formula  case  theory  remark  result
orthorhombic YSi(010)/tetragonal Ca3BN3(100) contact  -  r2SCAN+rVV10 with HSE06 band edges  this method failed a lab check: a barrier's change between two metals on one substrate  electron injection barrier 0.44 eV; hole injection barrier 0.85 eV
interface between Gd3Si5 and Si(110), with interfacial Sc  -  r2SCAN with HSE06 band edges  this method failed its lab check; 4f levels left out  electron injection barrier 0.36 eV; hole injection barrier 0.76 eV
interface between La3In and H-terminated diamond(111)  -  r2SCAN with HSE06 band edges  this method failed its lab check  electron injection barrier 3.70 eV; hole injection barrier 1.60 eV
C_Si at the Ti5Si3(0001)/Si(111) interface  1.95×10¹⁴ atoms/cm²  DFT-HSE06  another sort of site lies lower; a lone dopant may differ; an idealized interface; the same calculation in r2SCAN failed its lab check  Schottky barrier height for electrons, φBn 0.57 eV; Schottky barrier height for holes 0.59 eV
interface between TaRh3 and Si(110)  -  r2SCAN with HSE06 band edges  this method failed its lab check  electron injection barrier 0.59 eV; hole injection barrier 0.53 eV
interface between Hf2Ga and Ge(111)  -  r2SCAN with HSE06 band edges  this method failed its lab check  electron injection barrier 0.45 eV; hole injection barrier 0.20 eV
I4/mmm HfH2(112) on C2/c LiTa3O8(010)  -  r2SCAN+rVV10 with HSE06 band edges  this method failed a lab check: a barrier's change between two metals on one substrate  electron injection barrier 0.91 eV; hole injection barrier 3.99 eV
Pmmn RuB2(001) on R3c LiNbO3(11-20)  -  r2SCAN+rVV10 with HSE06 band edges  this method failed a lab check: a barrier's change between two metals on one substrate  electron injection barrier 1.11 eV; hole injection barrier 3.92 eV
monoclinic Ir4Si5(001)/orthorhombic Sb2S3(100) contact  -  r2SCAN+rVV10 with HSE06 band edges  this method failed a lab check: a barrier's change between two metals on one substrate  electron injection barrier 1.08 eV; hole injection barrier 0.70 eV
Al(001) on ZrSiO4(101) (zircon structure)  -  r2SCAN+rVV10 with HSE06 band edges  -  electron injection barrier 1.73 eV
interface between TaPt3 and 6H-SiC(0001)  -  r2SCAN with HSE06 band edges  this method failed its lab check  electron injection barrier 1.25 eV; hole injection barrier 1.66 eV
P63/mmc Hf(10-10) on I4/m CsAgO(100)  -  r2SCAN+rVV10 with HSE06 band edges  this method failed a lab check: a barrier's change between two metals on one substrate  electron injection barrier 0.80 eV; hole injection barrier 1.94 eV
P4/mmm TaRu(101) on P21/m HfS3(001)  -  r2SCAN+rVV10 with HSE06 band edges  this method failed a lab check: a barrier's change between two metals on one substrate  electron injection barrier 0.02 eV; hole injection barrier 1.92 eV
interface between Nb3Au and F-terminated diamond(110)  -  r2SCAN with HSE06 band edges  this method failed its lab check  electron injection barrier 0.33 eV; hole injection barrier 4.97 eV
orthorhombic TiGe2(010)/orthorhombic GeS(100) contact  -  r2SCAN+rVV10 with HSE06 band edges  this method failed a lab check: a barrier's change between two metals on one substrate  electron injection barrier 0.37 eV; hole injection barrier 1.32 eV
Sc5Si3 on GaP(110)  -  r2SCAN with HSE06 band edges  this method failed its lab check  electron injection barrier 1.03 eV; hole injection barrier 1.21 eV